Calculated properties

| Compound | Space group | Method | Result |
|---|---|---|---|
| Zn3Fe8GaO16 | Pm | r²SCAN+U | mean onsite force constant of the zinc atoms 157 N/m; mean onsite force constant of the iron atoms 235 N/m; mean onsite force constant of the gallium atoms 300 N/m; mean onsite force constant of the oxygen atoms 199 N/m |
| beta-FeSi$_2$ | - | DFT-r2SCAN | mean onsite force constant of the iron atoms 304 N/m; mean onsite force constant of the silicon atoms 231 N/m |